Simulation summary

- h-BN, V_N-C_N associate, at the experimental lattice constants, +1 charge state, spin-1/2, near-Cs symmetry: PBEsol on HSE06 geometries net spin on all the B atoms 0.14 electrons, net spin on all the C atoms 0.48 electrons, net spin on all the N atoms 0.37 electrons